Calculated properties

Calculations on a neutral barium-site vacancy in Ba4Sb3 (space group I-43d) (periodic cell with 28 atoms) with rSCAN yield a density of states within about 0.4 eV of the Fermi level of 0.998 states/eV per atom.